(100)-oriented CsO3Cl surface (No. 31), 16.4-Å-thick slab by HSE06@PBE -> ionization potential 7.37 eV